At the SevenNet-0 (machine-learned potential) level, InAl5 (space group P4/mmm, no. 123) shows a volume of 18.3 Å³/atom.

At the LDA level, Pd3Au3InSb (space group Pm, no. 6) shows a volume of 16.8 Å³/atom.

According to HSE06, SnSiC4N8 (space group P-43m, no. 215) has a volume of 24.0 Å³/atom.

According to r2SCAN, KAuSeS (space group I4/m, no. 87) has a volume of 26.4 Å³/atom.

At the SG4 level, FrICl2 (space group R-3m, no. 166) shows a volume of 36.5 Å³/atom.

According to SOGGA, Pt4Cu3AgBi8 (space group P-3m1, no. 164) has a volume of 22.0 Å³/atom.

According to HSE06, SrAgAuSnSe4 (space group C2) has a volume of 28.7 Å³/atom.

At the r2SCAN level, Ca2WSeO8 (space group P2/c) shows a volume of 12.8 Å³/atom.

At the HSE06 level, Mg2Cd4S5Te (space group Cm, no. 8) shows a volume of 26.1 Å³/atom.

According to r2SCAN, Sr2LaFeO6 (space group Fm-3m) (remark: not the ground state) has a volume of 14.1 Å³/atom.

At the PBEsol level, Zn2SnGeAs4 (space group I-4, no. 82) shows a volume of 23.8 Å³/atom.

At the r2SCAN level, CaMgAgGa (space group F-43m, no. 216) shows a volume of 21.2 Å³/atom.